{"compound": "SrLuCuSe₃", "space_group": "Cmcm", "method": "an optimally tuned hybrid (PBE-based)", "tuned short-range Hartree–Fock exchange fraction [%]": 36.6, "Wannier spread Ω of the orbital used for tuning [Å²]": 2.55}
{"compound": "cubic AgIn₅S₈", "method": "an optimally tuned hybrid (PBE-based)", "tuned short-range Hartree–Fock exchange fraction [%]": 24.3, "Wannier spread Ω of the orbital used for tuning [Å²]": 2.52}
{"compound": "Ag₃AsSe₄", "space_group": "Pmn2₁", "method": "an optimally tuned hybrid (PBE-based)", "tuned short-range Hartree–Fock exchange fraction [%]": 27.3, "Wannier spread Ω of the orbital used for tuning [Å²]": 2.44}
{"compound": "PbBi₂Se₄", "space_group": "R-3m", "method": "an optimally tuned hybrid (PBE-based)", "tuned short-range Hartree–Fock exchange fraction [%]": 22.1, "Wannier spread Ω of the orbital used for tuning [Å²]": 4.75}
{"compound": "PtSi₃P₂", "space_group": "P1", "method": "an optimally tuned hybrid (PBE-based)", "tuned short-range Hartree–Fock exchange fraction [%]": 17.1, "Wannier spread Ω of the orbital used for tuning [Å²]": 1.34}
{"compound": "AgCd₂InS₄", "space_group": "Cm", "method": "an optimally tuned hybrid (PBE-based)", "tuned short-range Hartree–Fock exchange fraction [%]": 27.8, "Wannier spread Ω of the orbital used for tuning [Å²]": 2.19}
{"compound": "Ca₂SnO₄", "space_group": "Pbam", "method": "an optimally tuned hybrid (PBE-based)", "tuned short-range Hartree–Fock exchange fraction [%]": 25.1, "Wannier spread Ω of the orbital used for tuning [Å²]": 1.05}
{"compound": "ordered In₀.₇₅Al₀.₂₅Sb", "space_group": "P-43m", "method": "an optimally tuned hybrid (PBE-based)", "tuned short-range Hartree–Fock exchange fraction [%]": 26.5, "Wannier spread Ω of the orbital used for tuning [Å²]": 4.38}
{"compound": "TlMgSbO4·6H2O", "space_group": "Pmn21", "method": "an optimally tuned hybrid (PBE-based)", "tuned short-range Hartree–Fock exchange fraction [%]": 26.3, "Wannier spread Ω of the orbital used for tuning [Å²]": 2.96}
{"compound": "ilmenite-type ZnGeO3", "space_group": "R-3", "method": "an optimally tuned hybrid (PBE-based)", "tuned short-range Hartree–Fock exchange fraction [%]": 25.6, "Wannier spread Ω of the orbital used for tuning [Å²]": 0.90}
{"compound": "Mg5Te4S", "space_group": "I-4m2", "method": "an optimally tuned hybrid (PBE-based)", "tuned short-range Hartree–Fock exchange fraction [%]": 45.0, "Wannier spread Ω of the orbital used for tuning [Å²]": 2.75}
{"compound": "La₂BeO₄", "space_group": "Pnma", "method": "an optimally tuned hybrid (PBE-based)", "tuned short-range Hartree–Fock exchange fraction [%]": 24.4, "Wannier spread Ω of the orbital used for tuning [Å²]": 1.53}
{"compound": "CuHg₂AlS₄", "space_group": "I-4", "method": "an optimally tuned hybrid (PBE-based)", "tuned short-range Hartree–Fock exchange fraction [%]": 26.4, "Wannier spread Ω of the orbital used for tuning [Å²]": 2.37}
{"compound": "InAl₂N₃", "space_group": "Cmc2₁", "method": "an optimally tuned hybrid (PBE-based)", "tuned short-range Hartree–Fock exchange fraction [%]": 21.7, "Wannier spread Ω of the orbital used for tuning [Å²]": 1.94}
{"compound": "CuAl₃As₂Se₂", "space_group": "P-4m2", "method": "an optimally tuned hybrid (PBE-based)", "tuned short-range Hartree–Fock exchange fraction [%]": 28.0, "Wannier spread Ω of the orbital used for tuning [Å²]": 0.65}
{"compound": "ordered CuBSe₀.₅S₁.₅", "space_group": "C2", "method": "an optimally tuned hybrid (PBE-based)", "tuned short-range Hartree–Fock exchange fraction [%]": 24.6, "Wannier spread Ω of the orbital used for tuning [Å²]": 3.93}
{"compound": "LaNd₃Ga₄O₁₂", "space_group": "Pm", "method": "an optimally tuned hybrid (PBE-based)", "tuned short-range Hartree–Fock exchange fraction [%]": 24.6, "Wannier spread Ω of the orbital used for tuning [Å²]": 1.41}
{"compound": "ilmenite-type MgGeO₃", "method": "an optimally tuned hybrid (PBE-based)", "tuned short-range Hartree–Fock exchange fraction [%]": 28.9, "Wannier spread Ω of the orbital used for tuning [Å²]": 0.86}
{"compound": "Sr(SH)Br", "space_group": "P6₃mc", "method": "an optimally tuned hybrid (PBE-based)", "tuned short-range Hartree–Fock exchange fraction [%]": 46.4, "Wannier spread Ω of the orbital used for tuning [Å²]": 1.96}
{"compound": "BaAs2", "space_group": "Pc", "method": "an optimally tuned hybrid (PBE-based)", "tuned short-range Hartree–Fock exchange fraction [%]": 22.1, "Wannier spread Ω of the orbital used for tuning [Å²]": 4.36}
{"compound": "ordered BeSiSb₁.₅P₀.₅", "space_group": "C2", "method": "an optimally tuned hybrid (PBE-based)", "tuned short-range Hartree–Fock exchange fraction [%]": 24.7, "Wannier spread Ω of the orbital used for tuning [Å²]": 4.11}
{"compound": "AgZn₂BO₄", "space_group": "I-42m", "method": "an optimally tuned hybrid (PBE-based)", "tuned short-range Hartree–Fock exchange fraction [%]": 26.0, "Wannier spread Ω of the orbital used for tuning [Å²]": 0.95}
{"compound": "CsSrP", "space_group": "P4/nmm", "method": "an optimally tuned hybrid (PBE-based)", "tuned short-range Hartree–Fock exchange fraction [%]": 24.7, "Wannier spread Ω of the orbital used for tuning [Å²]": 4.36}
{"compound": "La₄Ti₃O₁₂", "space_group": "R-3", "method": "an optimally tuned hybrid (PBE-based)", "tuned short-range Hartree–Fock exchange fraction [%]": 21.4, "Wannier spread Ω of the orbital used for tuning [Å²]": 1.36}
{"compound": "KSb", "space_group": "P2₁/c", "method": "an optimally tuned hybrid (PBE-based)", "tuned short-range Hartree–Fock exchange fraction [%]": 26.4, "Wannier spread Ω of the orbital used for tuning [Å²]": 7.75}
{"compound": "LaOS", "space_group": "Cmce", "method": "an optimally tuned hybrid (PBE-based)", "tuned short-range Hartree–Fock exchange fraction [%]": 29.4, "Wannier spread Ω of the orbital used for tuning [Å²]": 2.25}
{"compound": "Zn2(BO3)(OH)", "space_group": "P21", "method": "an optimally tuned hybrid (PBE-based)", "tuned short-range Hartree–Fock exchange fraction [%]": 34.2, "Wannier spread Ω of the orbital used for tuning [Å²]": 0.85}
{"compound": "Ag₂HgSiSe₄", "space_group": "I-42m", "method": "an optimally tuned hybrid (PBE-based)", "tuned short-range Hartree–Fock exchange fraction [%]": 30.8, "Wannier spread Ω of the orbital used for tuning [Å²]": 2.37}
{"compound": "Sr₃TaAs₃O", "space_group": "Pnma", "method": "an optimally tuned hybrid (PBE-based)", "tuned short-range Hartree–Fock exchange fraction [%]": 28.8, "Wannier spread Ω of the orbital used for tuning [Å²]": 3.80}
{"compound": "LuCuO₂", "space_group": "R-3m", "method": "an optimally tuned hybrid (PBE-based)", "tuned short-range Hartree–Fock exchange fraction [%]": 27.7, "Wannier spread Ω of the orbital used for tuning [Å²]": 1.16}
{"compound": "chalcopyrite MgSiAs₂", "space_group": "I-42d", "method": "an optimally tuned hybrid (PBE-based)", "tuned short-range Hartree–Fock exchange fraction [%]": 28.7, "Wannier spread Ω of the orbital used for tuning [Å²]": 3.28}
{"compound": "BeSnAsP", "space_group": "Cc", "method": "an optimally tuned hybrid (PBE-based)", "tuned short-range Hartree–Fock exchange fraction [%]": 24.2, "Wannier spread Ω of the orbital used for tuning [Å²]": 7.16}